According to HSE06 ΔSCF on r2SCAN+rVV10 geometries, a Mg atom (bonded to 2 C, and to 2 O of the surface) of intact adsorbed MgCp2 on pristine (101) facet of anatase TiO2 (coverage 0.86 per nm²) (remark: its lab check passed, but had no case like this; partly dissociated, with a bond stretched by over 18%; its calibration, in a metal, may not carry over) has a core-level Mg 2p3/2 binding energy (from the vacuum level of the adsorbate-free surface, calibrated to one measured line) of 55.82 eV.